DFT results

compound	symmetry	system	method	computed bandgap [eV]
orthorhombic BiGaO3 (100)	Pnma, No. 62	8.4 Å film	hybrid DFT (HSE06)	3.50
rhombohedral LaNiCuGa (11-20)	R3m, No. 160	6.3 Å film	MS-B86bl	0.00
K5AuCl4	C2/m	-	HISS+SOC	3.86
tetragonal BaMgAu2Ga (100)	I-4m2, No. 119	8.9 Å film	DFT (r2SCAN)	0.00
tetragonal Mg2NbPd3	P4/mmm, No. 123	-	DFT (r2SCAN)	0.00
Ti2Se3	P21/m	(010) surface, 5.3 Å film	HSEsol	0.58
orthorhombic Sc6Zn2Cd3Si	Amm2, No. 38	-	r²SCAN+D3(BJ)	0.00
rhombohedral BaMgAuZn (11-20)	R3m, No. 160	7.0 Å film	HSE12s+SOC	0.00
SrPdZnSn2	-	(100) film, about 9 Å thick (on the ordered crystal's own axes)	DFT (LDA)	0.00
tetragonal Fe2PdNi2 (100)	P4/mbm, No. 127	10.1 Å film	DFT (r2SCAN)	0.00
monoclinic Mo4S2TeSe5	Pm, No. 6	-	hybrid DFT (HSE06)	1.26
Ir3PtGa4	P4/mmm	-	hybrid DFT (HSE06)	0.00